compound & symmetry & system & theory & vacuum work function [eV] \\
\hline
monoclinic Au$_{3}$Ag$_{8}$(100) slab & C2/m & 8.7 Å film & HSE06 & 4.14 \\